Calculated properties

- ZrSe₂I₂ (C2/m), nanosheet, number of layers: 4: HSE03+SOC calculated smallest direct gap 1.677 eV
- MnSn₂Te₄ (C2/m): HSE net magnetic moment 0.56 μB per atom
- TiTa₂SiC₄ (P3m1), W_Ta defect (site 1 of 2), 1 out of 8: AM05 (remark: doubtful: it includes the strain energy of another functional's geometry) substitution energy 1.15 eV
- (100)-oriented Sn₂Ti₂Sc₂O surface (I4/mmm), slab thickness = 4.1 Å: HSE calculated band gap 0.00 eV
- SrRhGa (P4/nmm): optB88-vdW (remark: doubtful: it includes the strain energy of another functional's geometry) formation energy -0.69 eV per atom
- RuNi2Cu2 (R-3m), (10-11) surface, 4.4 Å film: rev-vdW-DF2 work function 4.85 eV
- ZrPtSi2 (Cmcm), Ga substituting for Si (3-fold site), 1 in 36: SevenNet-l3i5 (machine-learned potential) substitution energy 0.25 eV
- (100)-oriented CoRuSc₆ surface (I4/mmm), slab thickness = 11.1 Å: HSE net magnetic moment 0.35 μB per atom
- PdAuBi4 (P21/c), (010) surface, 3.4 Å film: HSE density of states within about 0.2 eV of the Fermi level 0.349 states/eV per atom
- Al₂₈In₇As₁₂S₂Sb₂₁ (P1), dopant pair: middle: rev-vdW-DF2 (remark: doubtful: it includes the strain energy of another functional's geometry) interaction energy of the pair (negative for attraction) 0.192 eV
- Mn6CN2 (P-31m): MACE-MPA-0 (machine-learned potential) volume 9.6 Å³ per atom
- Sr3TaAl2O9 (P-3m1), Hf substituting for Sr (site 2 of 2), 1 in 9: TM density of states within about 0.4 eV of the Fermi level 0.289 states/eV per atom
- Sc₄MgCaO₈ (R3m), Bi_Ca defect, 1 out of 4: HSE06+SOC (remark: doubtful: the run may have ended in a false, metastable or unconverged electronic or spin state) calculated widest gap near the Fermi level 3.797 eV
- YPt2Cu2 (I4/mmm), (100) surface, 3.7 Å film: r²SCAN (remark: doubtful) density of states within about 0.2 eV of the Fermi level 0.526 states/eV per atom
- Pt3AgCu8 (C2/m), (001) surface, 6.4 Å film: HSE (remark: doubtful: the cells may differ in a second way, such as a distortion that only some of them made, so their differences needn't come from the stated change) work function 4.90 eV
- In₅Rh (I4/mcm), Rhᵢ× defect, In-rich limit, 24-atom supercell: GGA-PBEsol (remark: doubtful) formation energy 0.42 eV
- VO₃ (C2/m): r²SCAN+D3(BJ)-ATM calculated widest gap near the Fermi level 1.848 eV, calculated gap between filled and empty levels 0.311 eV
- (101̄1)-oriented Ga₂Ir₂Ta₂Zr surface (R3̄m), slab thickness = 11.1 Å: OFR2 (remark: doubtful: it includes the strain energy of another functional's geometry) surface energy 2.32 J/m²
- (112̄0)-oriented AuSrP surface (P6̄m2), slab thickness = 6.4 Å: HSE calculated band gap 0.49 eV
- FeCl3 (P1), Sn substituting for Fe (site 1 of 2), 1 in 8: r²SCAN+D3(BJ) (remark: doubtful: it includes the strain energy of another functional's geometry) substitution energy 0.43 eV
- (112̄0)-oriented SnGe₄Se₂Te₃ surface (R3m), slab thickness = 6.2 Å: MS-PBEl (remark: doubtful: it includes the strain energy of another functional's geometry) surface energy 0.27 J/m²
- Mg3MnO4 (I4/mmm), (100) surface, 10.6 Å film: r²SCAN (remark: not the ground state) surface energy 0.95 J/m²
- Zr2TaGe2 (P4/mbm), (101) surface, 9.9 Å film: SevenNet-0 (machine-learned potential) surface energy 1.98 J/m²
- (100)-oriented In₃Rh₇ surface (C2/m), slab thickness = 13.7 Å: GGA-PBEsol density of states within about 0.2 eV of the Fermi level 1.323 states/eV per atom
- (112̄0)-oriented U₂SbN₂ surface (P3̄m1), slab thickness = 3.8 Å: HSE (remark: doubtful) electron affinity 3.49 eV
- InCu₂Mg (P6₃/mmc), Mg_In× defect, supercell of 32 atoms: r²SCAN density of states within about 0.4 eV of the Fermi level 0.295 states/eV per atom
- Sc₂Se₃ (R3̄m), nanosheet, number of layers: 1: SevenNet-0+D3(BJ) (machine-learned potential) formation energy -1.67 eV per atom
- Cs3K2RbS6 (Imm2): GGA-PBEsol bulk modulus 14 GPa
- BiTa₅ (P2/m): r²SCAN lattice constant a 4.653 Å, lattice constant b 3.547 Å, lattice constant c 7.193 Å, density 16.30 g/cm³, mean distance to the nearest neighbour 2.861 Å, mean distance from Bi to its 14 nearest neighbours 3.122 Å
- NiIrV₆ (Pm3̄), Cu_Ir defect, 1 out of 4: OFR2 density of states within about 0.4 eV of the Fermi level 1.110 states/eV per atom
- Zr₃GeO₈ (P4̄3m): HISS bulk modulus 255 GPa
- Co₄ScMgB₄ (P4/mmm), v_Sc× defect, supercell of 40 atoms: HSE density of states within about 0.4 eV of the Fermi level 0.214 states/eV per atom